DFT results

| compound | symmetry | method | B0 [GPa] |
|---|---|---|---|
| YNbO4 | P2/c | PET-OMAD-S (machine-learned potential) | 155 |
| MnCrAl | P4/nmm | PET-OMat-S (machine-learned potential) | 173 |